Calculated properties

Calculations on a C atom (bonded to 2 H, O and C) of intact adsorbed EtOH on clean Si(111)-(2×2) adatom–rest-atom surface (θ = 0.65 nm⁻²) with r²SCAN ΔSCF on r²SCAN+rVV10 geometries (remark: not checked against measurements; the real surface's full reconstruction is left out; less sure, as electrons probably drifted into a level that the hole pulls down) yield a core-level C 1s binding-energy shift (relative to C bonded to 2 H, O and C in gaseous EtOH) of 0.17 eV and a final-state (screening) part of the C 1s shift (relative to C bonded to 2 H, O and C in gaseous EtOH) of -2.02 eV.
With r²SCAN+rVV10, we obtain for a shorted capacitor of tetragonal (P4mm) BaTiO3 (001) between Ru(0001) electrodes (11 cation planes thick, ending in BaO, hcp Ru strained to fit the film, single domain, planes counted from the interface that the polarization points away from) (remark: not checked against measurements; an interface reacted) a density of states at the Fermi level in cation plane 7 of 2.7e-06 per eV per cation, a density of states at the Fermi level in cation plane 8 of 0.00035 per eV per cation, a density of states at the Fermi level in cation plane 9 of 0.00016 per eV per cation, a density of states at the Fermi level in cation plane 10 of 0.0066 per eV per cation and a density of states at the Fermi level in cation plane 11 of 0.020 per eV per cation.
With r²SCAN ΔSCF on r²SCAN+rVV10 geometries, we obtain for a Ta atom (bonded to 5 N, and to N of the surface) of intact adsorbed Ta(NMe2)5 on bare (0001) β-Si3N4 (θ = 0.67 nm⁻²) (remark: its lab check passed, but had no case like this; the surface is metastable, as it has a lower form; its calibration, in a metal, may not carry over; at best metastable, as a reacted form is lower; less sure, as electrons probably drifted into a level that the hole pulls down; less sure for a transition metal in a compound) a core-level Ta 4f7/2 binding energy (from the vacuum level of the adsorbate-free surface, calibrated to one measured line) of 31.41 eV.
With harmonic transition-state theory on rev-vdW-DF2, we obtain for cleavage of SiH4* into SiH3* and H* on NiSi(111) with Ni/Si termination and 1.9 preadsorbed EtCp per nm² (1.54 nm² surface supercell) (remark: this method missed its lab check on clean surfaces' barriers; the saddle has no imaginary mode on a rigid slab) a log10 of the backward rate constant in s⁻¹ (300 °C, per site at unit coverages) of 1.1 and a log10 of the reaction probability per collision from the gas (300 °C, if the layer doesn't block it) of -1.7.
With r²SCAN+rVV10//rev-vdW-DF2, we obtain for the reaction Rh(CH2CHCHCH2)(Cp)* → Rh(CH2CHCCH2)(Cp)* + H* on Rh(211) precovered with 7.9 NH per nm² (1.78 nm² cell) (remark: the same calculation in rev-vdW-DF2 missed its lab check on clean surfaces' barriers; the slab's lower magnetic state isn't used) an activation barrier from the adsorbed reactant of 0.37 eV and an energy of the transition state relative to the gas-phase reactant of -0.82 eV.
With LAK on r²SCAN geometries, we obtain for an O atom (bonded to 1 Ga and 3 Zn; 3.32 Å from the defect) at an O vacancy (charge +2; the missing O was bonded to 4 Zn; nearest metals Zn at 2.4 Å, Zn at 2.5 Å, Zn at 2.7 Å, Zn at 2.8 Å and Zn at 3.2 Å) in amorphous GaZnO_x (Ga/Zn = 1/2) (remark: such values missed their lab check; a learned potential made the glass) a quadrupole coupling C_Q of ¹⁷O of 1.98 MHz.
Calculations on an ordered monolayer of the amine C18H39N (R-NH2 → RNH2*, R = octadecyl) on clean rutile SnO2(110) (3.11 molecules/nm², 2 per cell) with rev-vdW-DF2 (remark: this kind of calculation missed its lab check; sensitive to the slab's thickness; such tilts were far too large) yield a mean tilt of the tails from the surface normal of 59 degrees.
With HISS, we obtain for N on O's site in anatase TiO2 (I41/amd) (net spin 1 μB at charge +2 and 0 μB at charge +1, in a metastable form at charge +1) (remark: one charge is never the lowest (negative U); it has rearranged away from the named sites; a lower electronic state was found; one vibration describes it poorly; the host also self-traps holes; such values missed their lab check) an emission width at 0 K (hole capture at charge +1) of 0.54 eV.
With r²SCAN, we obtain for Ti-doped InAs (F-43m, 5.6×10²⁰ cm⁻³, 3.12% of In sites substituted) (dopants neutral and periodically arranged, cell fixed at undoped r2SCAN+rVV10, Wyckoff site symmetry -42m, no SOC) (remark: not checked against measurements; another form is close in energy, and other methods may prefer it) a mean energy of the minority-spin Ti d level in the conduction band (above the valence band edge) of 1.84 eV, a bottom of the minority-spin Ti d level in the conduction band (above the valence band edge) of 1.46 eV, a top of the minority-spin Ti d level in the conduction band (above the valence band edge) of 2.44 eV, a filling of the minority-spin Ti d level in the conduction band of 0.0 % and a share on Ti of the minority-spin Ti d level in the conduction band of 46 %.
Calculations on the Zn_Ga-V_P complex in GaP (charge +2, atom: Ga with 3 P at 2.29 to 2.30 Å, 2.9 Å from the defect) with r²SCAN ΔSCF (remark: such values missed their lab check, which had only other elements; one k-point can split like atoms by about 0.3 eV) yield a core-level Ga 2p binding-energy shift (relative to the perfect crystal) of 1.13 eV, an initial-state part of the Ga 2p shift (relative to the perfect crystal) of 1.23 eV and a final-state (screening) part of the Ga 2p shift (relative to the perfect crystal) of -0.10 eV.
With r²SCAN, we obtain for the Ga_Zr-La_Zr complex in monoclinic ZrO2 (P2_1/c, #14) (defect charge of -2) a Bader charge of O (one atom 4.0 Å from the defect's centre) of -1.36 e, a Bader charge of O (one atom 4.3 Å from the defect's centre) of -1.36 e and a Bader charge of Zr (one atom 4.6 Å from the defect's centre) of 2.65 e.
With r²SCAN on HSE06 geometries, we obtain for the point defect Rh_i in GaN (charge 0, spin 1/2, about C1 symmetry, nucleus: Ga with 4 N at 1.91 to 2.04 Å and 1 Rh at 2.50 Å, 2.5 Å from the atom with the most spin) (remark: the isotropic part lacks core polarization; in a test radical the isotropic part was over 25% off the all-electron value) an isotropic ⁶⁹Ga hyperfine coupling a of -40.9 MHz and an axial ⁶⁹Ga hyperfine coupling b (A∥ = a + 2b) of 3.95 MHz.
With harmonic transition-state theory on r²SCAN+rVV10//rev-vdW-DF2, we obtain for the surface reaction HI_ad → H_ad + I_ad on Ru(0001) in the presence of 6.9 preadsorbed Cl per nm² (1.02 nm² surface supercell) (remark: the same calculation in rev-vdW-DF2 missed its lab check on clean surfaces' barriers) a log10 of the forward rate constant in s⁻¹ (200 °C) of 11.6, a log10 of the forward rate constant in s⁻¹ (300 °C) of 11.9, a log10 of the forward rate constant in s⁻¹ (400 °C) of 12.1 and a log10 of the backward rate constant in s⁻¹ (300 °C, per site at unit coverages) of 0.5.
Calculations on layer-ordered La-doped monoclinic HfO2 (P21/c), dopants on 12.5% of the cation sites filling adjacent cation planes in turn normal to the polar phase's a axis, with compensating vacancies on 3.12% of the O sites (σ = 0, Hf28La4O62 supercell) with r²SCAN+rVV10 (remark: not checked against measurements) yield a shortest edge of the pseudocubic cell of 5.172 Å, a middle edge of the pseudocubic cell of 5.185 Å and a longest edge of the pseudocubic cell of 5.345 Å.
With HSE06-D3(BJ)//r²SCAN+rVV10 with a ωB97M-V cluster correction, we obtain for the reaction SiH2Cl2(g) → SiH2Cl* + Cl* (dissociative adsorption; SiH2Cl goes to the Ge atom and Cl to the B atom) at the two atoms of one dimer (bare Ge and bare B) on H-terminated Ge(001)-(2×1) except at the reaction site (surface cell area 2.56 nm²) (remark: not checked against measurements) an adsorption energy before reaction (negative if bound) of -0.50 eV.
With transition-state theory on r²SCAN+rVV10, we obtain for a single Zn_ad on clean Al2O3(0001) (α phase) (remark: this method missed its lab check on barriers) a rate per path of hopping in the easiest direction (25 °C) of 9.5e+10 s⁻¹.
Calculations on Ga,P co-doped antipolar orthorhombic Pbca HfO2 with 9.38% Ga and 9.38% P on the cation sites (stress-free, Hf26Ga3P3O64 SQS supercell, one configuration) with r²SCAN+rVV10 yield an effective coordination number of Ga of 5.0, a mean bond length of Ga of 1.971 Å, an effective coordination number of Hf of 6.4, a mean bond length of Hf of 2.118 Å, an effective coordination number of P of 3.9 and a mean bond length of P of 1.567 Å.
With HSE06, we obtain for the B_Si-Ga_Si complex in alpha-quartz SiO2 (global-minimum configuration found for each charge state) (remark: the pair may not be bound; not checked against measurements) a lowest principal value of the elastic dipole (positive if it expands the crystal) (charge -2, Fermi level at the valence band top) of -3.9 eV, a middle principal value of the elastic dipole (positive if it expands the crystal) (charge -2, Fermi level at the valence band top) of -2.6 eV and a highest principal value of the elastic dipole (positive if it expands the crystal) (charge -2, Fermi level at the valence band top) of 2.4 eV.
Calculations on cleavage of Si2H6* to 2 SiH3* on Si-terminated NiSi2(111) at 7.8 CO nm⁻² precoverage (1.15 nm² surface supercell) with harmonic transition-state theory on rev-vdW-DF2 (remark: this method missed its lab check on clean surfaces' barriers; the layer has a lower arrangement that the search missed; counts from the reactant's rearranged layer; the top may be too high, as its layer is in a higher form than the reactant's; the layer is metastable) yield a log10 of the reaction probability per collision from the gas (300 °C, if the layer doesn't block it) of -12.0.
With LAK ΔSCF on r²SCAN geometries, we obtain for an In atom (with a share of the trapped electrons; neighbours O at 2.17, 2.21, 2.23, 2.34 and 2.37 Å; nearest metal Ga at 3.08 Å; 1.86 Å from the defect) at an O vacancy (charge 0; the missing O was bonded to 2 In and 1 Ga; nearest metals Ga at 1.5 Å, In at 1.9 Å, In at 2.4 Å, In at 3.2 Å and Ga at 3.3 Å) in amorphous InGaO_x (In/Ga = 2/1) (remark: not checked against measurements; a learned potential made the glass) a core-level In 3d binding-energy shift (relative to its element's mean in the defect-free film) of -0.46 eV.
Calculations on an O atom (bonded to 2 In and 1 Ga; 3.55 Å from the defect) at interstitial H (charge +1; as a hydroxyl; nearest metals In at 2.6 Å, In at 2.6 Å, In at 3.0 Å, In at 3.4 Å and In at 3.4 Å) in amorphous In-Ga oxide (In:Ga = 1:1) with LAK on r²SCAN geometries (remark: such values missed their lab check; a learned potential made the glass; the sign means little, as η is near 1) yield a quadrupole coupling C_Q of ¹⁷O of -2.44 MHz.
Calculations on the point defect Re_Al in Ru2Al3 (I4/mmm, #139) (lowest-energy inequivalent site) with optB86b-vdW on r²SCAN geometries (remark: not checked against measurements) yield a solution energy (against bulk Re and bulk Al) of 1.79 eV.
With rev-vdW-DF2, we obtain for the reaction CH3CH2OH* → CH2CH2OH* + H* on Ir(111) precovered with 2.9 CH2CHCH2 per nm² (1.03 nm² cell) a C-H distance in the transition state (breaking bond) of 1.45 Å, a magnitude of the transition state's imaginary frequency (rigid slab) of 843 cm-1, a net Bader charge on the adsorbate in the transition state of 0.06 e and a zero-point correction to the forward barrier of -0.11 eV.
Calculations on the transition state of the gas-phase ligand exchange Pt(acac)2 + SiH2Cl2 → PtH(acac) + SiHCl2OC(CH3)(CHC(CH3)(O)) (singlet path; acac: acetylacetonate) with ωB97X-D3(BJ) yield a Pt-O distance (breaking bond) of 1.98 Å, a Pt-O Mayer bond order (breaking bond) of 0.77, a Si-H distance (breaking bond) of 1.52 Å, a Si-H Mayer bond order (breaking bond) of 0.75, a Pt-H distance (forming bond) of 1.85 Å and a Pt-H Mayer bond order (forming bond) of 0.26.
With one-shot HSE06 on r²SCAN+rVV10 orbitals and geometries, we obtain for a free-standing (100) film of 6 cation layers cut from antipolar orthorhombic (Pbca) Hf0.5Zr0.5O2 (indexed on a 10.0 × 5.2 × 5.1 Å cell, Hf and Zr in alternate planes, with 1 HF taken up on each face per 27 Å² cell) (remark: not checked against measurements) a surface energy (mean of both faces, relative to the crystal and free HF at 0 K) of 0.51 J/m2, an energy relative to the bulk monoclinic (P21/c) phase and free HF at 0 K of 194.0 meV per cation and an energy of the crystal that it was cut from relative to the bulk monoclinic (P21/c) phase of 54.8 meV per cation.
With optB88-vdW//rev-vdW-DF2, we obtain for the formation of surface-bound C6H6 and H from adsorbed cyclo[CH2CHCHCHCHCH] on Pt(111) (remark: the same calculation in rev-vdW-DF2 missed its lab check) an activation barrier from the adsorbed reactant of 0.81 eV.
Calculations on an O atom (bonded to 3 Ga; 3.01 Å from the defect) (the higher in coupling of 2 such) at an O vacancy holding one H (charge -1; as H on metal; the missing O was bonded to 3 Ga; nearest metals Ga at 1.7 Å, Ga at 1.7 Å, Ga at 2.0 Å, Ga at 3.3 Å and Ga at 3.3 Å) in Ga2O3 in the amorphous phase with LAK on r²SCAN geometries (remark: such values missed their lab check; a learned potential made the glass; metals trap two of the electrons) yield a quadrupole coupling C_Q of ¹⁷O of 5.96 MHz.
Calculations on an In atom (bonded to 6 O at 2.08 to 2.44 Å) in amorphous InGaO_x (In/Ga = 3/1) (defect-free quenched configuration #8) with LAK on r²SCAN geometries (remark: such values missed their lab check, which had only other elements; a learned potential made the glass) yield a quadrupole coupling C_Q of ¹¹⁵In of 173 MHz.
Calculations on (001)-oriented polar orthorhombic Hf0.5Zr0.5O2 (space group Pca2_1) between short-circuited (110)-oriented molybdenum electrodes (8 cation layers thick, ordered alloy, bcc Mo strained to match the film, abrupt single-domain model, polarization referenced to cubic fluorite, top interface with all outermost cations replaced by Al and 1/2 O removed per outermost cation, polarization pointing toward that interface) with RPBE on r²SCAN+rVV10 geometries (remark: not checked against measurements) yield an out-of-plane electric field in the film (negative if it opposes the polarization) of -2.5 MV/cm.
With r²SCAN, we obtain for C on O's site next to a vacancy of O in monoclinic HfO2 (P21/c) (on the O site with 4 Hf neighbours at a mean 2.20 Å and the O site with 3 Hf neighbours at a mean 2.08 Å, net spin 1 μB at charge +1 and 0 μB at charge 0) (remark: one charge is never the lowest (negative U); this method missed its lab check) a transition level above valence band (+1/0) of 1.61 eV and a transition level below conduction band (+1/0) of 2.98 eV.
With PBE0-D3(BJ)//ωB97X-D3(BJ), we obtain for the gas-phase reaction MoO2Cl2 + CH3C(O)OH → MoO2(CH3C(O)O)Cl + HCl (remark: the same calculation in ωB97M-V missed its lab check on activation energies) an activation enthalpy at 298 K (from separated reactants, singlet path) of 16.1 kJ/mol.
Calculations on the reaction SiH3N(CH3)2* → SiH2N(CH3)2* + H* on Si-terminated C54-TiSi2(111) precovered with 8.8 CH3 per nm² (1.36 nm² cell) with r²SCAN+rVV10//rev-vdW-DF2 (remark: the same calculation in rev-vdW-DF2 missed its lab check on clean surfaces' barriers; the surface itself rearranges; an adsorbed state may be short-lived; it may split as it lands; the barrier may be far too high, as the path may not begin at the reactant's lowest pose; the layer rearranges into a higher form than its reference, and a lower one may exist; may include a further rebuilding of the surface) yield an activation barrier from the adsorbed reactant of 0.99 eV.